Computed values

r²SCAN+rVV10 run on Al(111) [Fm-3m] grown on Ta2N(11-2-1) [P-31m] finished: work of separation W_sep = 3.12 J/m^2, minimum interfacial distance = 2.66 Å, contact potential difference = -0.209 eV
r²SCAN+rVV10 run on I-42d CdSnAs2(101) on Cmcm CaSO4(100) finished: work of separation W_sep = 0.289 J/m^2, minimum interfacial distance = 2.42 Å, interface dipole Δ = 0.0435 eV
r²SCAN+rVV10 run on PrCd(110) [Pm-3m] grown on NaCl(110) [Fm-3m], fit 3 (remark: this method failed a lab check: work of separation) finished: work of separation W_sep = 0.860 J/m^2
r²SCAN+rVV10 run on CaO(100) [Fm-3m] grown on LaOF(100) [P4/nmm] finished: work of separation W_sep = 0.789 J/m^2, minimum interfacial distance = 2.28 Å, interface dipole Δ = 0.0635 eV